HgBe2S2Se (space group R3m)
functional: DFT (PBEsol)
formation energy: -0.59 eV atom⁻¹

VInSbF6 (space group P3)
functional: DFT-LDA
remark: doubtful: it includes the strain energy of another functional's geometry
formation energy: -2.22 eV atom⁻¹

Y3Sb2Te (space group P-3m1)
functional: DFT-LDA
formation energy: -1.34 eV atom⁻¹

AgZn2Ga (space group R3m)
functional: SOGGA
formation energy: -0.02 eV atom⁻¹

Sr2LuFeO6 (space group Fm-3m)
functional: vdW-DF2
remark: not the ground state
formation energy: -2.84 eV atom⁻¹

Hf2CrN3 (space group Immm)
functional: OFR2
remark: doubtful: it includes the strain energy of another functional's geometry
formation energy: -1.56 eV atom⁻¹

K5AuCl4 (space group C2/m)
functional: PET-OMAD-S (machine-learned potential)
formation energy: -1.58 eV atom⁻¹

BeHg3Se2Te2 (space group Pmm2)
functional: r2SCAN meta-GGA
formation energy: -0.27 eV atom⁻¹

AcCuF6 (space group C2/m)
functional: SevenNet-0 (machine-learned potential)
formation energy: -2.75 eV atom⁻¹

Cs2Na3LiAsP (space group Pm)
functional: r²SCAN+D3(BJ)
formation energy: -0.51 eV atom⁻¹

MgZn3S3Se (space group R3m)
functional: DFT-LDA
formation energy: -0.98 eV atom⁻¹

hafnium zirconate (space group Pc)
functional: r²SCAN+D3(BJ)-ATM
remark: doubtful: it includes the strain energy of another functional's geometry
formation energy: -3.79 eV atom⁻¹